Simulation summary

- Ta11Mo [Immm, #71]: PET-MAD-S 1.6 (machine-learned potential) average volume per atom 17.9 A^3/atom